{"compound": "Pd1 Rh1", "space_group": "No. 164", "system": "(10-11) slab, slab thickness = 9.1 Å", "method": "TM", "DOS near EF (about ±0.2 eV) [states/eV per atom]": 1.872}
{"compound": "ordered W0.5Mo0.5", "system": "(111) thin film, ca. 7 Å thick, outermost tungsten exchanged for tantalum", "method": "optB86b-vdW", "DOS near EF (about ±0.2 eV) [states/eV per atom]": 0.762}
{"compound": "Mg3 Pd2 Rh1 Y3", "space_group": "No. 189", "system": "(10-10) slab, slab thickness = 6.3 Å", "method": "r2SCAN+D3(BJ)-ATM", "remark": "doubtful", "DOS near EF (about ±0.2 eV) [states/eV per atom]": 0.661}
{"compound": "Ta1 Ti1", "space_group": "No. 65", "system": "(010) slab, slab thickness = 8.0 Å", "method": "HSE06", "DOS near EF (about ±0.2 eV) [states/eV per atom]": 1.028}
{"compound": "Ag4 Se5 Sn2", "space_group": "No. 166", "system": "(10-11) slab, slab thickness = 7.2 Å", "method": "SCAN+rVV10", "DOS near EF (about ±0.2 eV) [states/eV per atom]": 0.532}
{"compound": "Ru1 Si1 Y1", "space_group": "No. 129", "system": "(100) slab, slab thickness = 14.6 Å", "method": "HISS", "DOS near EF (about ±0.2 eV) [states/eV per atom]": 0.505}
{"compound": "Ir1 Mg3 Y3 Zn2", "space_group": "No. 189", "system": "(10-10) slab, slab thickness = 12.3 Å", "method": "optB88-vdW", "DOS near EF (about ±0.2 eV) [states/eV per atom]": 1.075}
{"compound": "HfBiTe", "space_group": "R-3m", "system": "sheet, 2 layers", "method": "r2SCAN+D3(BJ)", "DOS near EF (about ±0.2 eV) [states/eV per atom]": 0.401}
{"compound": "Fe2 Ni1 Te2", "space_group": "No. 72", "system": "isolated sheet, 2L", "method": "r2SCAN+rVV10", "DOS near EF (about ±0.2 eV) [states/eV per atom]": 0.615, "electron spin polarization in an energy window around EF [%]": -30.65, "maximum spin magnetic moment on a single atom [μ_B]": 3.118}
{"compound": "Au1 Pt1 W1", "space_group": "No. 129", "system": "(100) slab, slab thickness = 4.2 Å", "method": "GGA-PBEsol", "remark": "doubtful", "DOS near EF (about ±0.2 eV) [states/eV per atom]": 0.800}
{"compound": "Ir1 Pt3 Sb8", "space_group": "No. 148", "system": "(0001) slab, slab thickness = 3.7 Å", "method": "vdW-DF2", "DOS near EF (about ±0.2 eV) [states/eV per atom]": 0.516}
{"compound": "La1 S1 Se1 Y1", "space_group": "No. 160", "method": "GGA-PBEsol", "DOS near EF (about ±0.2 eV) [states/eV per atom]": 0.458, "mean magnitude of the group velocity on the Fermi surface [10⁵ m/s]": 5.053, "Voigt–Reuss–Hill shear modulus [GPa]": 40.56, "E_Hill [GPa]": 105.2, "C11 [GPa]": 137.1, "C12 [GPa]": 44.20}